First-principles data

Q: What does HSE06 give for SrMg<sub>2</sub>Al<sub>2</sub>N<sub>4</sub> (Cm)?
A: The calculated direct band gap is 3.81 eV and the calculated band gap with SOC is 3.67 eV.

Q: What does r2SCAN give for Ti<sub>3</sub>FeCo<sub>2</sub> (P4/mmm)?
A: The mean Bader basin volume V<sub>Bader</sub> of Ti is 9.9 Å3, the mean Bader basin volume V<sub>Bader</sub> of Fe is 16.6 Å3 and the mean Bader basin volume V<sub>Bader</sub> of Co is 16.8 Å3.

Q: What does r2SCAN+rVV10 give for Mn2Te3Se (Pm)?
A: The 4p-projected electron count per Se site in the occupied bands is 4.6 and the mean energy of the filled selenium 4p states measured from the Fermi level is -3.19 eV.

Task: estimate the HSE06 result for La<sub>2</sub>OS<sub>2</sub> (P2<sub>1</sub>/c).
Answer: calculated direct band gap 3.42 eV and calculated band gap with SOC 3.33 eV